Calculated properties

Crystal & Case & Method & Remark & Result \\
\hline
B in place of one Ru atom in the top plane of the Ru(0001) surface & - & r2SCAN+rVV10 on rescaled rev-vdW-DF2 geometries & the same calculation in rev-vdW-DF2 missed its lab check on pure metals & substitutional incorporation energy (B source: gaseous BH3 minus 3/2 H2, Ru sink: crystalline Ru) -0.43 eV; segregation energy E_seg with respect to the same type of site at a depth of 4.2 Å (negative if this site is favoured) -1.51 eV \\
Pt in place of one Mo atom in the top plane of the Mo(100) surface & - & BEEF-vdW on rescaled rev-vdW-DF2 geometries & the same calculation in rev-vdW-DF2 missed its lab check on pure metals & substitution energy of Pt for Mo relative to bulk Pt and bulk Mo -1.62 eV; segregation energy E_seg with respect to the same type of site at a depth of 4.6 Å (negative if this site is favoured) -1.86 eV \\
substitutional Ag on the Si site 3.1 Å below the Ni-terminated δ-Ni2Si(100) surface & axis convention b < a < c & BEEF-vdW on rescaled rev-vdW-DF2 geometries & the same calculation in rev-vdW-DF2 missed its lab check on pure metals; the clean slab may be magnetic & substitution energy of Ag for Si relative to bulk Ag and bulk Si 2.82 eV \\
Br in place of one Ru atom 4.3 Å below the Al-terminated RuAl(100) surface & - & rev-vdW-DF2 & this method missed its lab check on pure metals & reaction energy for substituting Br for Ru, consuming HBr(g) and yielding ½ H2(g) and Ru(s) 3.42 eV \\
substitutional As at the Pt site 4.0 Å below the Si-terminated PtSi(011) surface & axis convention b < a < c & BEEF-vdW on rescaled rev-vdW-DF2 geometries & the same calculation in rev-vdW-DF2 missed its lab check on pure metals & substitutional incorporation energy (As source: gaseous AsH3 minus 3/2 H2, Pt sink: crystalline Pt) 2.38 eV \\
single Al_Si defect in the first atomic layer of Ni/Si-terminated NiSi(010) & axis convention b < a < c & r2SCAN+rVV10 on rescaled rev-vdW-DF2 geometries & the same calculation in rev-vdW-DF2 missed its lab check on pure metals & substitution energy of Al for Si relative to bulk Al and bulk Si -0.21 eV; segregation energy E_seg with respect to the same type of site at a depth of 5.0 Å (negative if this site is favoured) -0.21 eV \\
substitutional Al on one Si site 5.6 Å below the Si-terminated ZrSi2(021) surface & axes c < a < b & BEEF-vdW on rescaled rev-vdW-DF2 geometries & the same calculation in rev-vdW-DF2 missed its lab check on pure metals & substitution energy of Al for Si relative to bulk Al and bulk Si 0.52 eV \\
Pt_Co in CoSi(100) (Co/Si-terminated, site depth 3.0 Å) & - & rev-vdW-DF2 & this method missed its lab check on pure metals; the clean slab may be magnetic & Pt-on-Co substitutional formation energy E_form with chemical potentials from the elemental solids (Co ferromagnetic) 0.48 eV \\
P substituting for one Ti atom at a depth of 1.0 Å in Si-terminated C54 TiSi2(111) & c > b > a cell setting, P does not stay on the site when relaxed & r2SCAN+rVV10 on rescaled rev-vdW-DF2 geometries & the same calculation in rev-vdW-DF2 missed its lab check on pure metals; the clean surface is partly reconstructed; metastable, as the impurity lies lower away from the site & substitutional incorporation energy (P source: gaseous PH3 minus 3/2 H2, Ti sink: crystalline Ti) 2.05 eV; segregation energy E_seg with respect to the same type of site at a depth of 4.7 Å (negative if this site is favoured) -2.16 eV \\
single Ti dopant replacing a host atom 1.2 Å under the Cu(110) surface & - & BEEF-vdW on rescaled rev-vdW-DF2 geometries & the same calculation in rev-vdW-DF2 missed its lab check on pure metals & substitution energy of Ti for Cu relative to bulk Ti and bulk Cu 0.28 eV; segregation energy E_seg with respect to the same type of site at a depth of 3.7 Å (negative if this site is favoured) -0.02 eV \\
single Ru dopant replacing a host atom 3.7 Å under the Rh(100) surface & - & rev-vdW-DF2 & this method missed its lab check on pure metals & substitution energy of Ru for Rh relative to bulk Ru and bulk Rh 0.06 eV \\
Sb substituting for one Co atom at a depth of 0.2 Å in Al/Co-terminated CoAl(110) & off-site relaxation of Sb & BEEF-vdW on rescaled rev-vdW-DF2 geometries & the same calculation in rev-vdW-DF2 missed its lab check on pure metals & E_f(Sb_Co) vs. SbH3(g) − 3/2 H2(g) and FM solid Co -1.42 eV; segregation energy E_seg with respect to the same type of site at a depth of 4.1 Å (negative if this site is favoured) -4.59 eV \\
As in place of one Ti atom 0.2 Å below the TiN(100) surface & off-site relaxation of As & BEEF-vdW on rescaled rev-vdW-DF2 geometries & the same calculation in rev-vdW-DF2 missed its lab check on pure metals; run without spin, though it may be magnetic & substitutional incorporation energy (As source: gaseous AsH3 minus 3/2 H2, Ti sink: crystalline Ti) 3.27 eV; segregation energy E_seg with respect to the same type of site at a depth of 4.2 Å (negative if this site is favoured) -2.65 eV \\
Ag substituting for one Ni atom at a depth of 0.2 Å in Al/Ni-terminated NiAl(110) & - & BEEF-vdW on rescaled rev-vdW-DF2 geometries & the same calculation in rev-vdW-DF2 missed its lab check on pure metals & Ag-on-Ni substitutional formation energy E_form with chemical potentials from the elemental solids (Ni ferromagnetic) 0.58 eV; segregation energy E_seg with respect to the same type of site at a depth of 4.2 Å (negative if this site is favoured) -1.30 eV \\
single Hf dopant replacing a host atom 3.9 Å under the Pd(100) surface & - & rev-vdW-DF2 & this method missed its lab check on pure metals & substitution energy of Hf for Pd relative to bulk Hf and bulk Pd -4.16 eV \\
O_Sc defect in the topmost plane of the Sc-terminated (010) surface of ScSi & axes c < a < b, O relaxes off the site & RPBE on rescaled rev-vdW-DF2 geometries & the same calculation in rev-vdW-DF2 missed its lab check on pure metals; run without spin, though it may be magnetic; metastable, as the impurity lies lower away from the site & E_f(O_Sc) referenced to H2O(g) − H2(g) and solid Sc 1.42 eV; segregation energy E_seg with respect to the same type of site at a depth of 4.8 Å (negative if this site is favoured) -1.11 eV \\